Compound & System & Method & Remark & Strain derivative of the formation energy in charge state 0 under tensile biaxial strain in the (001) plane [meV/%] & Minimum ∂E$_{form}$/∂ε over orientations, uniaxial tension along [100] with lateral relaxation, charge state 0 [meV/%] & Maximum ∂E$_{form}$/∂ε over orientations, uniaxial tension along [100] with lateral relaxation, charge state 0 [meV/%] \\
\hline
α-Al$_{2}$O$_{3}$ & ($\mathrm{C_{O}}$–$\mathrm{Si_{Al}}$) defect complex, most stable configuration of each charge state & HSE06 & the supercell may bias an open shell's anisotropy; not checked against measurements & -78 & -40 & -21 \\